Q: What does LAK on r2SCAN geometries give for a Zn atom (neighbours O at 1.97, 1.97 and 2.02 Å; H at 1.64 Å; nearest metal Zn at 3.10 Å; 1.64 Å from the defect) at interstitial H (charge -1; as H on metal; nearest metals Zn at 1.6 Å, In at 2.0 Å, Ga at 2.9 Å, Ga at 3.1 Å and In at 3.3 Å) in low-density amorphous InGaZnO$_{4}$ (5.24 g/cm³) (remark: such values missed their lab check; a learned potential made the glass; usually not the lowest form at this charge)?
A: The ⁶⁷Zn C_Q is 9.6 MHz and the electric field gradient asymmetry parameter is 0.24.